Calculated properties

r²SCAN+rVV10 run on isolated Mo(ads) on biaxially strained Al(111) (ε = −1.5%, compressive) (remark: not checked against measurements; a lower site may have been missed; functionals disagree on its spin) finished: E_d (hopping, easiest direction) = 0.096 eV, activation barrier for atomic exchange between the adatom and the surface layer = 0.706 eV